{"formula": "ZrCu₂Ba₂S₅", "sg": "C2/m", "xc": "r2SCAN", "D_calc [g/cm³]": 4.86, "energy relative to competing phases [meV atom⁻¹]": -43, "energy of cohesion [eV atom⁻¹]": 4.90}
{"formula": "TaCuTeO₆", "sg": "C2/m", "case": "non-spin-polarized", "xc": "HSE06", "theoretical bandgap energy [eV]": 1.11}
{"formula": "BiCuPdSe3", "sg": "P212121", "xc": "HSE06", "theoretical bandgap energy [eV]": 1.00}
{"formula": "Pt₈BaK₃", "sg": "R3m", "xc": "r2SCAN", "total magnetic moment per atom [μB per atom]": 0.00}
{"formula": "caesium chlorochromate (CsCrO₃Cl)", "sg": "P2₁/c", "xc": "r2SCAN", "E_f [eV atom⁻¹]": -1.91}
{"formula": "WSi", "sg": "P4/nmm", "case": "(001) surface", "xc": "r2SCAN", "E_surf [J/m²]": 2.51}
{"formula": "A15 HgZr₃", "case": "(111) slab", "xc": "r2SCAN", "WF [eV]": 3.45}
{"formula": "Ni₇Nb₆", "sg": "R3̄m", "case": "(0001) slab", "xc": "RPBE", "remark": "on the NbNi side of (0001), next to Nb and Ni", "RPBE dissociative adsorption energy of CO₂ (adjacent fragments) [eV]": -2.95}
{"formula": "In₃Ti₇", "sg": "C2/m", "xc": "r2SCAN", "D_calc [g/cm³]": 6.09, "energy relative to competing phases [meV atom⁻¹]": 30, "energy of cohesion [eV atom⁻¹]": 4.18, "electronic DOS g(E_F) [per eV per atom]": 0.62}
{"formula": "PrNiSi2", "sg": "Cmcm", "case": "(101) surface, no spin", "xc": "r2SCAN", "E_surf [J/m²]": 1.50}
{"formula": "BiSbTeSe2", "sg": "R3m", "xc": "HSE06", "theoretical bandgap energy [eV]": 0.57, "measured": "BiSbTeSe2 (phase not stated): band gap = 0.3 eV (single crystal, approximate, bulk gap of topological insulator)"}
{"formula": "magnesium orthotellurate (Mg₃TeO₆)", "sg": "R3̄", "case": "(112̄0) slab", "xc": "band alignment (HSE06, as a correction to r2SCAN+rVV10)", "remark": "about 0.6 eV more on a face of like energy", "lower of the HSE06 electron and hole injection barriers from CdTe [eV]": 1.15, "HSE06 valence band offset (hole barrier) from CdTe at the most stable surface [eV]": 1.15}
{"formula": "Al₂CaAs₂", "sg": "R3̄m", "xc": "r2SCAN", "lowest antisite pair formation energy [eV]": 3.66}
{"formula": "Ag₂RaGeS₄", "sg": "I4̄2m", "xc": "HSE06", "theoretical bandgap energy [eV]": 1.69}
{"formula": "ZrMoN2", "sg": "P-6m2", "xc": "r2SCAN", "D_calc [g/cm³]": 8.16, "energy of cohesion [eV atom⁻¹]": 6.22, "electronic DOS g(E_F) [per eV per atom]": 0.337}
{"formula": "Ba₄CN₄", "sg": "Pnma", "case": "Naᵢ", "xc": "r2SCAN", "remark": "may include the filling of a band", "binding energy E_b of one inserted Na atom [eV]": -2.00, "single-Na insertion potential [V]": -2.00}
{"formula": "ScWN3", "sg": "C2/c", "xc": "r2SCAN", "bulk elastic modulus [GPa]": 129}
{"formula": "CaMg3Cu", "sg": "Pnma", "case": "(001) surface", "xc": "r2SCAN", "WF [eV]": 2.77}
{"formula": "Ga₃RuHo", "sg": "Pm3̄m", "case": "(100) slab", "xc": "r2SCAN+rVV10", "E_surf [J/m²]": 1.80}
{"formula": "B3 aluminium arsenide", "case": "(110) slab", "xc": "the study of adsorption in HSE06 (starting from r2SCAN's structures)", "hybrid-DFT (HSE06) adsorption energy for *H [eV]": 0.73}
{"formula": "TiTe₅", "sg": "Cmcm", "xc": "r2SCAN+rVV10", "elongation of the Wulff shape": 1.31, "flatness of the crystal's equilibrium form": 2.24, "relative area of the most exposed facet family in the Wulff construction [%]": 44, "Wulff-averaged surface energy [J/m²]": 0.27, "formation energy at a particle size of 5 nm [eV atom⁻¹]": -0.330, "particle sphericity from the Wulff construction": 0.80}
{"formula": "CuTaTi", "sg": "P4/nmm", "xc": "r2SCAN", "D_calc [g/cm³]": 10.46, "energy relative to competing phases [meV atom⁻¹]": 37, "energy of cohesion [eV atom⁻¹]": 5.57, "electronic DOS g(E_F) [per eV per atom]": 0.89}
{"formula": "zinc-blende BP", "sg": "F-43m", "case": "Ni on B's site", "xc": "the study of a defect (r2SCAN, against HSE06's band edges)", "energy of formation of the defect with the Fermi energy at the gap centre, in the growth limit that favours it [eV]": 2.56}
{"formula": "Gd2Si2O7", "sg": "P21/c", "case": "interstitial Mg", "xc": "r2SCAN", "remark": "may include the filling of a band", "binding energy E_b of one inserted Mg atom [eV]": -3.29, "single-Mg insertion potential [V]": -1.64}